| Compound | System | Functional | Remark | Result |
|---|---|---|---|---|
| bare Cu(111) | H2 adsorbed on a full inhibitor layer of isopropanol (bound by iPrOH → C3H7O* + ½ H2; 3.4 per nm²), 1.48 nm² cell | RPBE//r2SCAN+rVV10 | r2SCAN+rVV10 missed its lab check on layers' densities and losses | energy of molecular adsorption, with negative values meaning bound 0.14 eV |
| amorphous Si3N4 slab terminated by F (4.3 per nm²) and NH (4.3 per nm²) | reaction Ru(EtCp)2 → Ru(EtCp)* + EtCp* (opening one of the surface's Si-N bonds; Ru(EtCp)2 = bis(ethylcyclopentadienyl)ruthenium), 1.16 nm² cell, gas at 10 Pa | transition-state theory on optB88-vdW//r2SCAN+rVV10 | r2SCAN+rVV10 missed its lab check on sticking probabilities; crowded by its periodic images; its edge-sharing tetrahedra may be unusually reactive; one patch of a glass that a learned potential made; the product can fall back, so it assumes a further step that takes 1 s; the slab has a lower form; with estimated vibrations | log10 of the site-normalised net rate (s⁻¹) at 150 °C, parallel reactions not considered -29.8; log10 of the site-normalised net rate (s⁻¹) at 250 °C, parallel reactions not considered -26.7; log10 of the site-normalised net rate (s⁻¹) at 350 °C, parallel reactions not considered -24.6; log10 of the site-normalised net rate (s⁻¹) at 450 °C, parallel reactions not considered -23.1 |
| amorphous HfO2 with 6.7 OH per nm² | reaction Hf(NMe2)4 → HfC8H24N4(H)* (in which the surface's O-H bond parts, with what it took from the surface in brackets; Hf(NMe2)4 = tetrakis(dimethylamido)hafnium) at a full inhibitor layer of dichlorodimethylsilane (bound by SiMe2Cl2 + H* → SiC2H6Cl* + HCl; 3.3 per nm²), 1.19 nm² cell, gas at 10 Pa | transition-state theory on r2SCAN+rVV10 | not checked against measurements; one patch of a glass that a learned potential made; the product can fall back, so it assumes a further step that takes 1 s; with estimated vibrations | log10 of the site-normalised net rate (s⁻¹) at 150 °C, parallel reactions not considered -17.8; log10 of the site-normalised net rate (s⁻¹) at 250 °C, parallel reactions not considered -18.4; log10 of the site-normalised net rate (s⁻¹) at 350 °C, parallel reactions not considered -18.8 |
| bare Ru(0001) | (cyclopentadienyl)tris(dimethylamido)hafnium adsorbed on a full inhibitor layer of (dimethylamino)trimethylsilane (bound by SiMe3(NMe2) → SiC5H14N* + ½ H2; 1.9 per nm²), 1.57 nm² cell | r2SCAN+rVV10 | - | height of the precursor's Hf relative to the undisturbed layer's topmost non-H atom 2.5 Å |
| a-Al2O3 (7.2 OH/nm²) | reaction O-[C8H11O2Si]* + MoCl5 → O-MoCl4* + [C8H11O2Si]Cl at a full inhibitor layer of trimethoxy(phenyl)silane (bound by SiPh(OMe)3 + H* → SiC8H11O2* + CH4O; 1.8 per nm²), 1.11 nm² cell, gas at 10 Pa | transition-state theory on r2SCAN+rVV10 | not checked against measurements; a product has no bond to the surface, and might desorb; an unconfirmed saddle; one patch of a glass that a learned potential made; the slab has a lower form; with estimated vibrations | log10 of the rate constant of the reverse reaction in s⁻¹ at 400 °C 4.4 |
| bare W(110) | reaction WCl5 → WCl4* + Cl* at a full inhibitor layer of aniline (bound by aniline → C6H6N* + ½ H2; 2.7 per nm²), less one molecule per cell,, 1.48 nm² cell, gas at 10 Pa | transition-state theory on rev-vdW-DF2//r2SCAN+rVV10 | not checked against measurements; an upper limit; with estimated vibrations | base-10 logarithm of the reactive sticking coefficient, 400 °C 0.0 |
| Pt(111) (clean surface) | H2 adsorbed on a full inhibitor layer of butanethiol (bound by BuSH → C4H9S* + ½ H2; 5.4 per nm²), 1.67 nm² cell | r2SCAN+rVV10 | the reference surface relaxed to a lower form | shift in the slab cell's dipole moment caused by adsorption (positive end towards vacuum counted as positive) -0.01 e Å; Δφ on adsorption 0.01 eV; ΔZPE for adsorption 0.02 eV; entropy change upon adsorption within the harmonic approximation, T = 250 °C, p = 1 bar -35 J/(mol K) |
| amorphous WO3 with 4.1 OH per nm² (a model of tungsten's native oxide), carrying the product of O-H* + Mo(MeCp)(CO)2(NO) → O-Mo(CO)2(NO)* + MeCpH | reaction Mo(CO)2(NO)* + H2 → Mo(CO)(NO)(H2)* + CO, 1.46 nm² cell | r2SCAN+rVV10 | not checked against measurements; an approximate top, which may be no true saddle; one patch of a glass that a learned potential made; the precursor's own reaction is doubtful | saddle-point energy relative to the isolated reactants 1.21 eV |
| (101)-oriented α-cristobalite SiO2 with surface Si–H species at an areal density of 4.9 nm⁻² | reaction Si-H* + Hf(MeCp)2Me(OMe) → Si-OMe* + HfH(MeCp)2Me (Hf(MeCp)2Me(OMe) = methoxo(methyl)bis(methylcyclopentadienyl)hafnium), 1.63 nm² cell | optB88-vdW//r2SCAN+rVV10 | r2SCAN+rVV10 missed its lab check on barriers; a lower path may exist | activation barrier relative to the adsorbed state 1.20 eV; saddle-point energy relative to the isolated reactants 0.35 eV |
| pristine (110) surface of RuO2 | reaction HfCl4 → HfCl3* + Cl*, 1.18 nm² cell | RPBE//r2SCAN+rVV10 | not checked against measurements; its electronic state is in doubt; r2SCAN+rVV10's magnetism here may be an artefact | reaction energy from the separated reactants to the adsorbed products -1.82 eV |
| Mo(110) (clean surface) | reaction [C4H9O3P]H* + MoF6 → [C4H9O3P]MoF5* + HF at a full inhibitor layer of butylphosphonic acid (bound by BuPO3H2 → PC4H10O3* + ½ H2; 5.9 per nm²), less one molecule per cell,, 1.54 nm² cell | rev-vdW-DF2//r2SCAN+rVV10 | not checked against measurements; the reference layer relaxed to a lower form | ΔE_rxn (separated reactants → separated products) -0.32 eV |
| dimerized Ge(100)-(2×1) surface saturated with one H atom per dimer atom | reaction Ge-H* + SiCl4 → Ge-SiCl3* + HCl, 1.28 nm² cell, gas at 10 Pa | transition-state theory on rev-vdW-DF2//r2SCAN+rVV10 | this method missed its lab check on sticking probabilities; with estimated vibrations | log10[k(250 °C)/s⁻¹] for the adsorbed precursor state reacting -2.7 |